{"formula": "monoclinic ordered Si0.5Ge0.5S", "sg": "C2, no. 5", "xc": "GW (G0W0@r²SCAN)", "theoretical electronic band gap [eV]": 1.29}
{"formula": "iodide of Millon's base (Hg2NI)", "xc": "DFT (LDA)", "theoretical electronic band gap [eV]": 0.51}
{"formula": "monoclinic MnNiS4", "sg": "C2/m, no. 12", "case": "isolated sheet, 2 layers", "xc": "rVV10", "average DOS within approximately ±0.2 eV of the Fermi level [states/eV per atom]": 0.358, "largest on-site spin moment [μ_B]": 2.684}
{"formula": "Cd3SSe2", "sg": "Cc", "case": "(010) surface, 6.4 Å film", "xc": "DFT-r2SCAN", "E_vac − E_VBM [eV]": 5.89}
{"formula": "(010) orthorhombic molybdenum diarsenide surface", "sg": "Cmc21, no. 36", "case": "11.7 Å film", "xc": "DFT-HSE06", "remark": "doubtful: it includes the strain energy of another functional's geometry", "surface energy γ [J m⁻²]": 1.17}
{"formula": "tetragonal Fe7Co", "sg": "P4/mmm, no. 123", "case": "substitutional Ru on the Fe site (site 1 of 4), 1 in 28", "xc": "DFT-r2SCAN", "average DOS within approximately ±0.4 eV of the Fermi level [states/eV per atom]": 0.622, "spin polarisation near the Fermi level [%]": -27.36, "M_tot per cell [μ_B]": 77.29, "largest on-site spin moment [μ_B]": 2.679}
{"formula": "In6Ga", "sg": "C2/m", "case": "Mg substituting for In (next to 2 Ga and 10 In), 1 in 24", "xc": "DFT-r2SCAN", "remark": "doubtful: it includes the strain energy of another functional's geometry", "substitution energy E_sub [eV]": -0.20}
{"formula": "(11-20) trigonal Ti3TaAl2C2 surface", "sg": "P3m1, no. 156", "case": "6.1 Å film", "xc": "PET-OMat-S (machine-learned potential)", "surface energy γ [J m⁻²]": 2.38}
{"formula": "cubic Ti3Mn4Cr", "sg": "Im-3m, no. 229", "xc": "DFT (LDA)", "remark": "doubtful: the smearing may have much effect on the result", "largest on-site spin moment [μ_B]": 0.000}
{"formula": "trigonal SrRhCoO6", "sg": "P312, no. 149", "xc": "HISS", "largest on-site spin moment [μ_B]": 1.067}
{"formula": "(100) tetragonal CsGdTe4 surface", "sg": "P4/nbm, no. 125", "case": "13.5 Å film", "xc": "LDA+U", "largest on-site spin moment [μ_B]": 6.920}
{"formula": "Pt2Cu", "sg": "P3m1", "case": "Ag substituting for Pt (site 1 of 4), 1 in 24", "xc": "SOGGA11", "remark": "doubtful: it includes the strain energy of another functional's geometry", "substitution energy E_sub [eV]": 0.60}
{"formula": "hexagonal TaAl", "sg": "P63/mmc, no. 194", "case": "neutral Ta on the Al site, 36-atom cell", "xc": "SCAN+rVV10", "average DOS within approximately ±0.4 eV of the Fermi level [states/eV per atom]": 0.532}
{"formula": "orthorhombic MnFe3B4", "sg": "Pmm2, no. 25", "xc": "DFT-HSE06", "average DOS within approximately ±0.4 eV of the Fermi level [states/eV per atom]": 0.229, "spin polarisation near the Fermi level [%]": -36.22, "largest on-site spin moment [μ_B]": 2.833}
{"formula": "trigonal Ba3CaIr2O9", "sg": "P-3m1, no. 164", "case": "substitutional N on the O site (next to 2 Ir), 3.7% N", "xc": "HISS", "average DOS within approximately ±0.4 eV of the Fermi level [states/eV per atom]": 0.015, "M_tot per cell [μ_B]": 9, "largest on-site spin moment [μ_B]": 1.230}
{"formula": "tetragonal BaPt2As2", "sg": "I4/mmm, no. 139", "case": "neutral vacancy on the Ba sublattice, 25-atom cell", "xc": "r²SCAN+SOC", "average DOS within approximately ±0.4 eV of the Fermi level [states/eV per atom]": 0.383}
{"formula": "orthorhombic Zr4Ti4Zn4Ga3Si", "sg": "I222, no. 23", "xc": "DFT-PBEsol", "ΔEf [eV per atom]": -0.42}
{"formula": "(100) tetragonal WCoPt2 surface", "sg": "I4/mmm, no. 139", "case": "7.5 Å film", "xc": "r²SCAN+rVV10", "work function [eV]": 5.23}
{"formula": "(110) tetragonal Ti4Co5Cu surface", "sg": "P4/mmm, no. 123", "case": "8.4 Å film", "xc": "DFT-r2SCAN", "surface energy γ [J m⁻²]": 2.02}
{"formula": "TiNb12Al3", "sg": "Pmmm", "case": "neutral Nb vacancy (site 2 of 5), 32-atom cell, from the pure elements", "xc": "r²SCAN+D3(BJ)", "formation energy E_f [eV]": 2.51}
{"formula": "orthorhombic ordered Ta0.75Nb0.25W", "sg": "Pmmm, no. 47", "xc": "DFT-r2SCAN", "cell parameter a [Å]": 3.226, "lattice parameter b [Å]": 4.565, "length of lattice vector c [Å]": 9.127}
{"formula": "orthorhombic platinum silicide", "case": "substitutional Na on the Si site, 1 in 16", "xc": "HSE12s", "average DOS within approximately ±0.4 eV of the Fermi level [states/eV per atom]": 0.180}
{"formula": "trigonal CsNa2Bi", "sg": "P-3m1, no. 164", "case": "neutral vacancy on the Bi sublattice, 32-atom cell, from the pure elements", "xc": "AM05", "remark": "doubtful: it includes the strain energy of another functional's geometry", "formation energy E_f [eV]": 2.25}
{"formula": "cubic MgScZnIn", "sg": "F-43m, no. 216", "xc": "PET-OMat-S (machine-learned potential)", "polycrystalline longitudinal sound velocity [km s⁻¹]": 4.074, "S-wave velocity of the polycrystalline material [km s⁻¹]": 2.032, "elastic-constant Debye temperature TD [K]": 248.0}